PET-MAD-S 1.6 (machine-learned potential) run on Ge1 Si1 [No. 45], point defect Al(Ge), substitution level 1/16 finished: substitutional energy = 0.18 eV
PBE+D3(BJ) run on Ga1 In1 Se2 [No. 156], point defect Zn(Ga) (site 1 of 2), substitution level 1/8 (remark: doubtful) finished: substitutional energy = 0.50 eV